Computed values

formula  case  functional  remark  initial-state O 1s binding-energy shift (relative to its element's mean in the defect-free film) [eV]  initial-state O 1s binding-energy shift (relative to the same atom without the defect) [eV]
low-density non-crystalline InGaZnO4 (mass density 5.53 g/cm³)  O atom (bonded to 1 Ga and 3 Zn; 2.66 Å from the defect) at interstitial H (charge -1; as H on metal; nearest metals Ga at 1.7 Å, Ga at 2.0 Å, Zn at 2.9 Å, Ga at 2.9 Å and Ga at 3.4 Å)  r²SCAN  not checked against measurements; a learned potential made the glass; usually not the lowest form at this charge; includes a lasting rearrangement of the glass; without the cell's charged background, about 0.2 eV higher per unit of positive charge; with the core hole its sign may differ  0.57  -0.60